| compound | system | theory | result |
|---|---|---|---|
| second intermediate in the aqueous cleavage of the Si-O bond of Si(OH)F2-OSi(OH)3 (a cluster model of SiO2) by HF with HCl | 3 further explicit waters, etchant at 1 mol/L, its parts already together, associative path; at this point: adduct | ωB97M-V/SMD//B3LYP-D4 | Si–O(leaving group) Wiberg bond index 0.42; IAO atomic charge at the Si centre 2.04 e; charge of the departing O atom in the intrinsic atomic orbital basis -0.88 e |
| second transition state in the aqueous cleavage of the Si-O bond of SiF-O at a corner of the prism Si6O9, on the edge between its two triangles, whose other corners bear H (a cluster model of SiO2) by F⁻ | 3 further explicit waters, etchant at 1 mol/L, associative path; at this point: Si-O forms | ωB97M-V/SMD//B3LYP-D4 | Si–O(leaving group) Wiberg bond index 0.63; IAO atomic charge at the Si centre 1.94 e; charge of the departing O atom in the intrinsic atomic orbital basis -1.01 e; Wiberg index for the partially formed Si-O bond 0.05 |
| third intermediate in the aqueous cleavage of the Si-O bond of Si(NH2)2(OH)-OSiH3 (a cluster model of silicon oxynitride) by H3PO4 with H3O⁺ | 3 further explicit waters, etchant at 1 mol/L, its parts already together, associative path; at this point: adduct | ωB97M-V/SMD//B3LYP-D4 | Si–O(leaving group) Wiberg bond index 0.76; IAO atomic charge at the Si centre 1.87 e; charge of the departing O atom in the intrinsic atomic orbital basis -1.00 e |
| second transition state for aqueous H₂O₂ (O-O bond retained) cleaving the Si-O bond of the SiO₂ model cluster SiF₃-OSi(OH)₃ | 3 further explicit waters, etchant at 1 mol/L, associative path; at this point: Si-O forms | ωB97M-V/SMD//B3LYP-D4 | Si–O(leaving group) Wiberg bond index 0.60; IAO atomic charge at the Si centre 1.99 e; charge of the departing O atom in the intrinsic atomic orbital basis -1.02 e; Wiberg index for the partially formed Si-O bond 0.12 |
| third transition structure of acid hydrolysis by H₃O⁺ of the Si-O bond of SiF₃-OSi(OH)₃ (SiO₂ cluster model) in water | 4 further explicit waters, etchant at 1 mol/L, associative path; at this point: H transfer | ωB97M-V/SMD//B3LYP-D4 | Si–O(leaving group) Wiberg bond index 0.44; IAO atomic charge at the Si centre 2.04 e; charge of the departing O atom in the intrinsic atomic orbital basis -0.91 e |
| intermediate in the aqueous cleavage of the Si-O bond of Si(OSiH3)(CH3)2-OSiH3 (a cluster model of a low-k organosilicate) by F⁻ | 3 further explicit waters, etchant at 1 mol/L, associative path; at this point: adduct | ωB97M-V/SMD//B3LYP-D4 | Si–O(leaving group) Wiberg bond index 0.54; IAO atomic charge at the Si centre 1.68 e; charge of the departing O atom in the intrinsic atomic orbital basis -1.05 e; Wiberg bond index of the newly formed Si–F bond 0.33 |
| the first transition state in the aqueous cleavage of the Si-O bond of Si(OSiH3)3-OH (a cluster model of SiO2) by water (helped by F⁻) | 3 further explicit waters, etchant at 1 mol/L, associative path; at this point: Si-O forms and 2 H transfers | ωB97M-V/SMD//B3LYP-D4 | Si–O(leaving group) Wiberg bond index 0.69; IAO atomic charge at the Si centre 1.85 e; charge of the departing O atom in the intrinsic atomic orbital basis -0.90 e; Wiberg index for the partially formed Si-O bond 0.46 |
| first intermediate in the aqueous cleavage of the Si-O bond of Si(CH3)2(OH)-OSi(OH)3 (a cluster model of a low-k organosilicate) by H2PO4⁻ | 3 further explicit waters, etchant at 1 mol/L, associative path; at this point: adduct | ωB97M-V/SMD//B3LYP-D4 | Si–O(leaving group) Wiberg bond index 0.54; IAO atomic charge at the Si centre 1.67 e; charge of the departing O atom in the intrinsic atomic orbital basis -1.04 e |